r2SCAN gives rhombohedral Ho2Co15Ni2 (R-3m) a volume of 12.5 Å^3/atom.